Computed values

formula, space group, system, theory, remark, result
A-type lutetium sesquioxide(0001) slab, -, 17.3 Å film, WC, doubtful: it includes the strain energy of another functional's geometry, surface energy 0.88 J/m^2
Li2 O2 Pd1, "Immm, No. 71", -, HSE06@PBE, -, calculated minimum vertical band gap 3.575 eV